Simulation summary

r2SCAN+D3(BJ) predicts that Sb3AlSe2S2Te2 (space group Cm) has a mean distance from the Al site to its 4 nearest neighbours of 2.385 Å. DFT (r2SCAN) gives Al2PAs (space group P2_1/m) a mean distance from the Al site to its 4 nearest neighbours of 2.474 Å. DFT (r2SCAN) gives AgHg2AlSe2S2 (space group Cm) a mean distance from the Al site to its 4 nearest neighbours of 2.355 Å. hybrid DFT (HSE06) predicts that HgAl2Se2Te2 (space group C2) has a mean distance from the Al site to its 4 nearest neighbours of 2.517 Å.